Computed values

Hf2Ti2SSe7 in P3m1, neutral S-on-Se antisite (site 5 of 7), 36-atom cell, from the pure elements
functional: optB88-vdW
remark: doubtful: it includes the strain energy of another functional's geometry
formation energy: -0.66 eV